Calculated properties

Calculations on Mg3TiAg4 (P4/mmm) with HSE06 hybrid DFT yield a formation energy of -0.1 eV atom⁻¹.

Calculations on tetragonal AlGe$_2$Sb (No. 122) with DFT (PBEsol) yield a lowest optical phonon frequency at Γ (imaginary shown as negative) of 56.95 cm^-1.